When Ag5BiSe6 [C2/m] is calculated with r2SCAN, the nearest neighbours (Ag–Se) is 2.61 Å and the nearest neighbours (Bi–Se) is 2.90 Å.

When monoclinic Tl₂Ag₂PdO₆ (thallium silver palladium oxide) [C2/m, No. 12] is calculated with HSE06, the calculated band gap is 1.36 eV.

We ran r2SCAN on orthorhombic Sc₂CoSi (scandium cobalt silicide) [Amm2, No. 38] and found that its states at the Fermi level is 0.59 per eV per atom.

We ran r2SCAN+rVV10 on monoclinic RbKWS₄ (rubidium potassium tungsten sulfide) [P2₁/m, No. 11] and found that its electron density of states mass is 3.9 m_e, its effective density of conduction states at 300 K is 2e+20 per cm³, its distance to the next conduction band is 0.05 eV, its hole mass is 1.3 m_e, its hole density of states mass is 2.7 m_e and its effective density of valence states at 300 K is 1.1e+20 per cm³.

When monoclinic Sc₈PtGa₂ intermetallic [C2/m, No. 12] is calculated with r2SCAN, the net moment is 0.00 μB/atom.

When Rh3Ir2Pt3 [Immm] is calculated with r2SCAN, the reflectance (450 nm) is 76 %, the reflectance (550 nm) is 78 %, the reflectance (633 nm) is 80 % and the reflectance (650 nm) is 80 %.

When triclinic YbMoO₄Cl [P1̄, No. 2] is calculated with r2SCAN, the magnetisation is 0.098 T.

When tetragonal CeZn₂Al₂ intermetallic [I4/mmm, No. 139] is calculated with r2SCAN, the plasma frequency is 3.47 eV, the rms Fermi velocity is 5.09 ×10⁵ m/s, the resistivity times mean free path is 22.0 ×10⁻¹⁶ Ω m², the lowest plasma frequency is 3.14 eV, the highest plasma frequency is 3.62 eV and the resistivity times mean free path along best axis is 20.5 ×10⁻¹⁶ Ω m².

We ran r2SCAN on tetragonal Nb₂MoRh intermetallic [P4/mmm, No. 123] and found that its field gradient Vzz (Nb) is 1.18 ×10²¹ V/m², its field gradient's asymmetry (Nb) is 0.00, its quadrupole coupling size (Nb) is 9.15 MHz, its highest NQR line (Nb) is 1.53 MHz, its field gradient Vzz (Mo) is 5.13 ×10²¹ V/m² and its field gradient's asymmetry (Mo) is 0.00.

We ran r2SCAN on monoclinic Pd₂Au₈Sn intermetallic [C2/m, No. 12] and found that its calculated band gap is 0.00 eV.

When monoclinic C₃H₈CaNO₇P [P2₁, No. 4] is calculated with r2SCAN+rVV10, the elastic constant (C11) is 65.4 GPa, the elastic constant (C12) is 18.9 GPa, the elastic constant (C13) is 25.6 GPa, the elastic constant (C22) is 54.8 GPa, the elastic constant (C23) is 21.1 GPa and the elastic constant (C33) is 101 GPa.

We ran r2SCAN+U on orthorhombic MnPtO₄ (manganese platinum oxide) [Cmmm, No. 65] and found that its sizes of spin moments (with spin-orbit coupling, Mn) is 2.77 μB and its net spin moment (with spin-orbit coupling) is 3.17 μB per formula unit.

We ran HSE06 on monoclinic Mn₂FeI₆ (manganese iron iodide) [C2/m, No. 12] and found that its sizes of the largest moments within atomic spheres (Mn) is 4.61 μB and its sizes of the largest moments within atomic spheres (Fe) is 3.66 μB.

We ran r2SCAN on tetragonal Hf₂TiZnN (hafnium titanium zinc nitride) [P4/mmm, No. 123] and found that its volume is 15.7 Å³/atom.

We ran r2SCAN on tetragonal ordered Y₃Mg₀.₅Zn₀.₅ [I4/mmm, No. 139] and found that its wavelength (dip in reflectance) is 520 nm and its reflectance (dip in reflectance) is 44 %.

When monoclinic Ba₂(TeO₂)(TeO₃) [Pm, No. 6] is calculated with r2SCAN, the electron density of states mass is 2.6 m_e, the effective density of conduction states at 300 K is 1.1e+20 per cm³, the distance to the next conduction band is 1.58 eV, the hole mass is 1.1 m_e, the hole density of states mass is 1.7 m_e and the effective density of valence states at 300 K is 5.8e+19 per cm³.

We ran r2SCAN on tetragonal Sr₅Ge₂Si [I4/mcm, No. 140] and found that its sunlight absorbed by an opaque piece is 59 %, its daylight through a 10 nm film is 25 %, its width of hyperbolic range is 0.00 eV and its mean interband ε2 from 800 to 2500 nm is 6.9.

We ran r2SCAN+U on monoclinic NpV₂O₆ (neptunium vanadium oxide) [C2/m, No. 12] and found that its energy above hull is 13 meV/atom, its density is 6.85 g/cm³ and its formation energy with spin-orbit coupling is -2.894 eV/atom.

When orthorhombic SbN₂H₆F₅ [Pnma, No. 62] is calculated with r2SCAN+rVV10, the electrons per atom (filled shells, H 1s) is 0.4, the band centre from the valence band top (filled shells, H 1s) is -7.45 eV, the electrons per atom (filled shells, F 2p) is 5.6 and the band centre from the valence band top (filled shells, F 2p) is -3.02 eV.

When orthorhombic Sc₃Pt intermetallic [Cmcm, No. 63] is calculated with r2SCAN, the volume is 21.8 Å³/atom.

When CaB8O11(OH)4 [P21] is calculated with r2SCAN, the elastic constant (C46) is -13.7 GPa.

When CrSAt [Pmmn] is calculated with r2SCAN+rVV10, the net moment is 1.00 μB/atom.

We ran r2SCAN on SrPd(SO4)2 [R-3] and found that its mean spins with what they induce (Pd) is 2 μB.

When tetragonal La₂Rh₄Sn₃As (lanthanum rhodium tin arsenide) [P4̄m2, No. 115] is calculated with r2SCAN, the field gradient Vzz (La) is -2.89 ×10²¹ V/m², the field gradient's asymmetry (La) is 0.18, the quadrupole coupling size (La) is 14.4 MHz, the highest NQR line (La) is 3.07 MHz, the field gradient Vzz (As) is -7.87 ×10²¹ V/m² and the field gradient's asymmetry (As) is 0.00.